Computed values

When the initial uptake of GeH4 with no inhibitor on bare Si(100), with buckled dimers (p(2×2)) versus dried amorphous SiO2, with strained, exposed Si and 1.4 free OH per nm² (precursor partial pressure 10 Pa) is calculated with transition-state theory on HSE06-D3(BJ)//r2SCAN+rVV10 (no better than guessing on published processes) (remark: r2SCAN+rVV10 missed its lab check on sticking probabilities; first steps on ideal surfaces, not a film's selectivity; one patch of a glass that a learned potential made; the limits are for a further step that takes 1 s or no time; the slab has a lower form; this approach missed its lab check on selectivity; uptake on bare Si may be too low), the lower bound on log10 of the ratio of the uptake rate on bare Si to that on dried SiO$_2$ at 400 °C is 4.0, the lower bound on log10 of the ratio of the uptake rate on bare Si to that on dried SiO$_2$ at 500 °C is 3.6, the lower bound on log10 of the ratio of the uptake rate on bare Si to that on dried SiO$_2$ at 600 °C is 2.9, the upper limit at 400 °C of the common logarithm of the rate of uptake on the bare silicon surface normalized to that on dried SiO$_2$ is 7.5, the upper limit at 500 °C of the common logarithm of the rate of uptake on the bare silicon surface normalized to that on dried SiO$_2$ is 7.0 and the upper limit at 600 °C of the common logarithm of the rate of uptake on the bare silicon surface normalized to that on dried SiO$_2$ is 6.8.